Simulation summary

Ca3Hf2ZrN6 in C2/m
functional: DFT (PBEsol)
remark: doubtful
relative permittivity εr (electronic contribution, averaged over directions): 10.29
direction-averaged n(0): 3.207

K2HfF4BrCl in Cm, at 1.5 GPa
functional: EV93
relative permittivity εr (electronic contribution, averaged over directions): 2.450
direction-averaged n(0): 1.565

Fr6Se2IBr in P-6m2, No. 187, -1% biaxial strain in the (0001) plane
functional: DFT (r2SCAN)
relative permittivity εr (electronic contribution, averaged over directions): 3.168
direction-averaged n(0): 1.780

CdSnGeZnS4 in Pm, No. 6
functional: DFT (PBEsol)
remark: doubtful
relative permittivity εr (electronic contribution, averaged over directions): 10.52
direction-averaged n(0): 3.243